## NaO2Br (P21/c), (010) surface, 17.0 Å film
HSE results
surface energy per unit area: 0.13 J m-2

## BaIn2Ga (Amm2), (010) surface, 10.1 Å film
GGA-PBEsol results
surface energy per unit area: 0.52 J m-2

## Ca3N2 (P-3m1), (11-20) surface, 7.7 Å film
PET-MAD-S 1.6 (machine-learned potential) results
surface energy per unit area: 1.10 J m-2

## Ti-Ni-Cu compound TiNi$_{2}$Cu (#59), (001) slab, thickness t = 8.7 Å
r²SCAN results
surface energy per unit area: 2.20 J m-2

## Fe3AlGe (R-3m), (10-11) surface, 12.6 Å film
r²SCAN results
remark: doubtful
surface energy per unit area: 1.78 J m-2

## Ca$_{2}$ScO$_{3}$ (calcium scandium oxide) (#71), (001) slab, thickness t = 4.9 Å
GGA-PBEsol results
surface energy per unit area: 1.03 J m-2

## Ti-Pt-Zn compound Ti$_{2}$Pt$_{3}$Zn$_{2}$ (#166), (0001) slab, thickness t = 19.9 Å
SevenNet-0 (machine-learned potential) results
surface energy per unit area: 0.73 J m-2

## CaBiO3 (P21/c), (010) surface, 9.0 Å film
r²SCAN results
surface energy per unit area: 0.76 J m-2